formula; symmetry; system; functional; result
NbWMo; -; (110)-oriented film, thickness ≈ 8 Å, indexed as {10-10} in the underlying hexagonal cell, Al substituted for the outermost W; GGA-PBEsol; "average nearest-neighbor distance 2.658 angstrom; thickness d from the bottommost to the topmost atom 6.292 angstrom; nearest-neighbor distance between a substituted site and the rest of the film 2.692 angstrom"
TaCo4Al3(1 0 0) surface; I4/mmm; t_film = 10.2 Å; r2SCAN meta-GGA; "average nearest-neighbor distance 2.472 angstrom; film thickness (nucleus to nucleus) 8.246 angstrom; shortest interatomic distance 2.421 angstrom"
LaTaO4(1 0 1) surface; I41/a; t_film = 9.7 Å; HSE06 hybrid DFT; "average nearest-neighbor distance 1.948 angstrom; film thickness (nucleus to nucleus) 8.767 angstrom; shortest interatomic distance 1.834 angstrom"
Ag2Cu3In(0 1 0) surface; Cm; t_film = 6.1 Å; GGA-PBEsol; "average nearest-neighbor distance 2.478 angstrom; film thickness (nucleus to nucleus) 5.815 angstrom; shortest interatomic distance 2.371 angstrom"
TiSTe; P2/m; sheet, 4 layers; r2SCAN+D3(BJ); "average nearest-neighbor distance 2.531 angstrom; thickness d from the bottommost to the topmost atom 23.07 angstrom; mean interlayer distance 6.447 angstrom"
InB4Sb5(1 0 0) surface; Imm2; t_film = 3.7 Å; r2SCAN meta-GGA; "average nearest-neighbor distance 2.265 angstrom; film thickness (nucleus to nucleus) 3.046 angstrom; shortest interatomic distance 2.194 angstrom"
Ca2MgRh3; -; (10-10) film, about 10 Å thick (on the ordered crystal's own axes), with Ba for the outermost Ca; GGA-PBEsol; "average nearest-neighbor distance 2.732 angstrom; thickness d from the bottommost to the topmost atom 8.857 angstrom; nearest-neighbor distance between a substituted site and the rest of the film 3.060 angstrom"
Sc2HfIn(1 1 0) surface; P4/mmm; t_film = 9.2 Å; r2SCAN meta-GGA; "average nearest-neighbor distance 3.015 angstrom; film thickness (nucleus to nucleus) 7.173 angstrom; shortest interatomic distance 2.938 angstrom"
ThCr2Si2-type LaCo2P2(1 0 1) surface; I4/mmm; t_film = 7.1 Å; GGA-PBEsol; "average nearest-neighbor distance 2.307 angstrom; film thickness (nucleus to nucleus) 5.960 angstrom; shortest interatomic distance 2.110 angstrom"
AuIn8Bi2; -; (100)-oriented film, slab thickness of about 8 Å, indexed in the ordered cell, In atoms nearest the surface replaced with Ga; GGA-PBEsol; "average nearest-neighbor distance 2.952 angstrom; thickness d from the bottommost to the topmost atom 5.263 angstrom; nearest-neighbor distance between a substituted site and the rest of the film 2.936 angstrom"
Ag5Cu(1 1 0) surface; P4/mmm; t_film = 4.0 Å; r2SCAN meta-GGA; "average nearest-neighbor distance 2.711 angstrom; film thickness (nucleus to nucleus) 2.116 angstrom; shortest interatomic distance 2.572 angstrom"
YNbO4(0 1 0) surface; P2/c; t_film = 5.4 Å; HSE06 hybrid DFT; "average nearest-neighbor distance 1.893 angstrom; film thickness (nucleus to nucleus) 4.659 angstrom; shortest interatomic distance 1.825 angstrom"